First-principles data

With PBEsol, we obtain for Rb2KTlBr4 in No. 10 a static permittivity of 7.7.
Calculations on CaMgSe2 in No. 63 with LDA yield a static permittivity of 20.4.
Calculations on Ag2LiRhH6 in P-3m1 with LDA yield a static permittivity of 12.6.
With PBEsol, we obtain for NaLi2AcP2 in P-3m1 (-1.5% biaxial strain in the (0001) plane) (remark: doubtful) a static permittivity of 24.7.